First-principles data

Task: estimate the r2SCAN meta-GGA result for Mg₅RhPt₆ [Immm, orthorhombic].
Answer: width of hyperbolic range 0.00 eV and mean interband ε2 from 800 to 2500 nm 56